Calculated properties

Compound; Symmetry; Case; Functional; Remark; Result
a-Al2O3 with OH coverage of 7.2 nm⁻²; -; "N atom (bonded to 2 C and Zr; one of 3 alike) of intact adsorbed Zr(NMe2)4, surface coverage 0.45 nm⁻²"; HSE06 ΔSCF on r2SCAN+rVV10 geometries; "its lab check passed, but had no case like this; one small patch, and a learned potential made the glass; the surface is metastable, as it has a lower form; at best metastable, as a reacted form is lower"; N 1s binding energy (referenced to the vacuum level of the adsorbate-free surface, calibrated to one measured line) 402.94 eV
amorphous In-Ga-Zn-O (In:Ga:Zn = 1:4:1); -; O atom (bonded to 1 In and 2 Ga at 1.87 to 2.06 Å), undefected host, quenched structure no. 4; r2SCAN with semicore states; "such values missed their lab check; a learned potential made the glass"; nuclear quadrupole coupling constant C_Q of ¹⁷O 4.08 MHz
NiSi; Pnma; Pt migration by the vacancy mechanism, starting from Pt on Si's site and a vacancy of Si, whose lowest pair has Pt moved to Ni's site, axes b < a < c; optB86b-vdW on r2SCAN geometries; "the same calculation in r2SCAN missed its lab check; may not be converged with the cell's size"; diffusion activation energy at constant vacancy concentration 1.08 eV
amorphous In-Ga-Zn-O (In:Ga:Zn = 10:1:1); -; "O atom (bonded to 1 In, 1 Ga and 1 Zn; to 2 In, 1 Ga and 1 Zn without the defect; 2.29 Å from the defect) at an O vacancy with one H 3.3 Å away (charge -1; as H on metal; the missing O was bonded to 2 Ga and 1 Zn; the metals nearest to the vacant site are Ga at 1.6 Å, In at 2.0 Å, Ga at 2.2 Å, Zn at 3.3 Å and In at 3.7 Å)"; LAK on r2SCAN geometries; "such values missed their lab check; a learned potential made the glass; it may ionize in a larger cell; metals trap two of the electrons, and in HSE06 such forms are almost never as stable as charge +1; includes a lasting rearrangement of the glass"; nuclear quadrupole coupling constant C_Q of ¹⁷O -5.65 MHz
Mo substituting for Al at the Σ3 (111)[1-10] symmetric tilt grain boundary in CsCl-type IrAl; -; one solute atom per 0.62 nm²; RPBE; "not checked against measurements; the fracture surfaces are metastable"; change in Griffith work of interfacial separation per solute atom (Rice-Wang, negative if embrittling), solute at the energetically preferred site on either fracture surface 0.35 eV
reaction Rh(EtCp)(chd)* + O* → Rh(chd)* + cyclo[C(CH2CH3)(O)CHCHCHCH]* on Rh(211) precovered with 7.9 O per nm²; -; 1.78 nm² cell, chd: 1,3-cyclohexadiene; optB88-vdW//rev-vdW-DF2; "the same calculation in rev-vdW-DF2 missed its lab check on clean surfaces' barriers; the surface itself rearranges; the layer rearranges into a higher form than its reference, and a lower one may exist; DFT didn't follow the whole path; the clean surface's cell may differ in width; the clean surface's value is doubtful; it binds differently on the clean surface"; TS energy shift, covered minus clean surface, gas-referenced 1.98 eV
wurtzite GaN with Ca on 4.17% of the cation sites and Ge on 4.17% of the cation sites; -; stress-free, one quasi-random Ga44Ca2Ge2N48 cell, uniform polarization reversal through the layered hexagonal structure; HSE06 on r2SCAN+rVV10 geometries; not checked against measurements; energy barrier for polarization reversal 467.1 meV per formula unit
anatase (TiO2); -; cobalt substitutional on titanium, M_tot = 1 μ_B at q = 0, M_tot = 2 μ_B at q = -1, metastable state at q = -1; HISS; "the same atoms are lower as another defect; a lower electronic state was found; the host also self-traps holes; such barriers missed their lab check, and real ones can be far lower"; "classical barrier for hole capture at charge state -1 (configuration-coordinate diagram) 0.07 eV; Marcus-theory energy barrier to hole capture, initial charge -1 0.04 eV"
amorphous In-Ga-Zn oxide (In:Ga:Zn = 2:1:1); -; "Ga atom (bonded to 4 O; 2.10 Å from the defect) at an O vacancy (charge +2; the missing O was bonded to 1 In, 2 Ga and 1 Zn; nearest metals Ga at 2.1 Å, Ga at 2.3 Å, In at 2.7 Å, Ga at 3.0 Å and Zn at 3.0 Å)"; LAK on r2SCAN geometries; "such values missed their lab check; a learned potential made the glass; includes a lasting rearrangement of the glass"; ⁷¹Ga C_Q 16.1 MHz
GaN(10-10) with one NH2 on each surface Ga atom and one H on each surface N atom; -; "O atom (in O2; bonded to O) of reacted O3 (split into H2NO (with NH2 from the slab, with no bond to the surface) and O2 (on Ga)), surface coverage 1.01 nm⁻²"; r2SCAN ΔSCF on r2SCAN+rVV10 geometries; "not checked against measurements; other products may be lower; less sure, as electrons probably drifted into a level that the hole pulls down"; "ΔBE O 1s (ref. O bonded to 2 O in gas-phase O3) -10.96 eV; screening (final-state) part of the O 1s binding-energy shift vs. O bonded to 2 O in O3(g) -3.75 eV"
CH3CCH* + O* → CH2CCH* + OH* step on the (100) surface of Ir; -; -; r2SCAN+rVV10//rev-vdW-DF2; the same calculation in rev-vdW-DF2 missed its lab check; Ea relative to separately adsorbed reactants 1.14 eV
amorphous In-Ga-Zn-O (In:Ga:Zn = 2:1:3); -; Zn atom (bonded to 4 O at 1.92 to 2.18 Å), undefected host, quenched structure no. 4; r2SCAN with semicore states; "such values missed their lab check; a learned potential made the glass"; zinc-67 quadrupolar coupling C_Q -30.7 MHz